{"formula": "Mg2CrCo3S8", "sg": "R-3m", "xc": "HISS", "remark": "not the ground state", "computed largest energy gap near the Fermi level [eV]": 2.211, "computed energy gap between occupied and unoccupied states [eV]": 2.211, "max. atomic spin moment m_s [μB]": 2.942}
{"formula": "Sc3AgIn2 (10-10) surface", "sg": "P-3m1", "case": "8.5 Å thick", "xc": "DFT (r2SCAN)", "computed E_gap [eV]": 0.0}
{"formula": "EuIn4", "sg": "C2/m", "case": "(110) surface, 8.8 Å film", "xc": "DFT (PBEsol)", "average nearest-neighbor distance [angstrom]": 2.998, "z_max − z_min of the slab's atomic positions [angstrom]": 8.169, "minimum distance between any two atoms [angstrom]": 2.846}
{"formula": "Sc3Se2S (100) surface", "sg": "Immm", "case": "3.7 Å thick", "xc": "DFT (PBEsol)", "surface energy γ [J m⁻²]": 0.9}
{"formula": "Sn2PtS6", "sg": "C2/m", "case": "freestanding sheet, 1L", "xc": "r2SCAN+rVV10", "remark": "doubtful: it includes the strain energy of another functional's geometry", "E_f [eV atom⁻¹]": -0.5}
{"formula": "Nb6Mo5Pt (001) surface", "sg": "Immm", "case": "6.8 Å thick", "xc": "HSE12", "computed E_gap [eV]": 0.0}
{"formula": "AsP", "sg": "P21/m", "case": "lead-for-arsenic substitution (Pb_As), substituted fraction x = 1/16", "xc": "rVV10", "density of states N(E) averaged over approximately E_F ± 0.4 eV [states/eV per atom]": 0.159}
{"formula": "Mg4PdAl", "sg": "I422", "case": "(100) surface, 6.7 Å film", "xc": "DFT (r2SCAN)", "surface energy γ [J m⁻²]": 1.0}
{"formula": "Sr2GeAsSb", "sg": "P-1", "case": "(100) surface, 13.5 Å film", "xc": "DFT (r2SCAN)", "average nearest-neighbor distance [angstrom]": 2.722, "z_max − z_min of the slab's atomic positions [angstrom]": 11.62, "minimum distance between any two atoms [angstrom]": 2.341}
{"formula": "GaAlSeS", "sg": "P3m1", "xc": "rVV10", "directional harmonic mean hole mass ⟨1/m_h*⟩⁻¹ [m_e]": 0.375, "Hill-averaged shear modulus G_H [GPa]": 17.82, "polycrystalline Young's modulus (Hill) [GPa]": 45.28, "single-crystal elastic constant C11 [GPa]": 97.57, "single-crystal elastic constant C12 [GPa]": 26.68}
{"formula": "Ba2IrO3", "sg": "Immm", "xc": "DFT (LDA)", "remark": "doubtful: it includes the strain energy of another functional's geometry", "E_f [eV atom⁻¹]": -2.3}
{"formula": "alpha-tantalum hemicarbide", "xc": "HSE12s", "density of states N(E) averaged over approximately E_F ± 0.4 eV [states/eV per atom]": 0.211}